Calculated properties

Compound	System	Theory	Remark	Result
germanium-I	point defect Mo_Ge, minimum-energy configuration at every charge state	r²SCAN	the spin is unsure	min eig(Pij), elastic dipole tensor, q = -1, EF − E_VBM = 0 (positive for expansion) 1.3 eV; middle of the three eigenvalues of the elastic dipole P, charge state q = -1, Fermi level pinned at the VBM, P > 0 for expansion 1.3 eV; largest principal value of the elastic dipole tensor in charge state -1 with the Fermi level at the VBM (positive for lattice expansion) 2.9 eV
Be on Cu's site in amorphous Cu50Ta50	mean over sites	r²SCAN	not checked against measurements; a learned potential made the glass; only 2 sites gave a value	substitutional energy with respect to bulk beryllium and bulk copper -0.19 eV
(101) surface of α-cristobalite SiO2 with 4.9 Q³ silanols/nm²	those unreacted O-H bonds that were held in place (4 per cell) around the step O-H* + SiMe3(OMe) → O-SiMe2(OMe)* + CH4, cell area 1.6 nm²	finite-field PBEsol	not checked against measurements; each bond is taken as a local mode	sum of the infrared intensities of their stretching vibrations before the step, for light polarized along the surface normal 24 km/mol
adsorbate-free Ir(111)	band of the rock of CH3 bonded to Si (mixed with the antisymmetric Si-C stretch of CH3 bonded to Si; the 2nd highest in wavenumber of 3 such; 2 modes per cell) at the reacting site before the step Cl* + SiMe3* → SiMe3Cl (earlier: SiMe3Cl dissociates at its bond to Cl), cell area 1.0 nm²	r2SCAN+rVV10	such values missed their lab check in r2SCAN+rVV10	mean harmonic wavenumber weighted by IR intensity 728 cm^-1
V-doped SiGe (F-43m, 6.25% of Ge sites substituted, 1.5×10²¹ cm⁻³)	ordered alloy phase, periodic dopants in the neutral charge state, undoped r2SCAN lattice vectors, spin-orbit effects omitted	LAK on r2SCAN geometries	not checked against measurements	mean energy of the minority-spin V d level in the conduction band above the valence band edge 2.35 eV; lower band edge of the minority-spin V d states inside the conduction band, above EV 1.19 eV; upper band edge of the V d level (minority spin) in the CB above the VB edge 3.88 eV; occupancy of the minority-spin V d resonance in the conduction band 0.0 %; fraction of the minority-spin V d conduction-band state localized on V 43 %
amorphous In2O3	In atom (bonded to 5 O; to 6 O without the defect; 2.81 Å from the defect) at an O vacancy holding one H (charge +1; as H on metal; the missing O was bonded to 4 In; nearest metals In at 2.0 Å, In at 2.3 Å, In at 2.4 Å, In at 2.8 Å and In at 4.0 Å)	r²SCAN	not checked against measurements; a learned potential made the glass; without the cell's charged background, about 0.2 eV higher per unit of positive charge; with the core hole its sign may differ	initial-state chemical shift of the In 1s binding energy from its mean in the defect-free film 0.05 eV; initial-state indium 1s core-electron binding energy minus that of the same atom without the defect 0.08 eV
surface step SiH3CH3* → CH3* + SiH3* on Si-terminated tetragonal MoSi2(112) with a preadsorbed C6H6 coverage of 1.8 nm⁻²	surface cell area 1.65 nm²	rev-vdW-DF2	this method missed its lab check on clean surfaces' barriers; the clean surface was searched harder than the layer; the clean surface's cell may differ in width	transition-state energy relative to that on the clean surface, both referenced to the gas phase 0.27 eV
otherwise clean (10-10)-oriented GaN surface	reaction H2(g) + C2H5* → H* + C2H6(g) (exchange with a surface group; the molecule's H atom bonds to the surface group's C atom, and the rest of the molecule stays on the surface) at a surface Ga atom, H on an adjacent N, 1.32 nm² surface cell	RPBE//r2SCAN+rVV10	not checked against measurements	reactant adsorption energy (negative if bound) 0.05 eV; ΔE_rxn from the separated reactants to the separated products 0.00 eV; reaction energy from separated reactants to adsorbed products, before desorption 0.15 eV; energy of desorption of the gaseous product -0.15 eV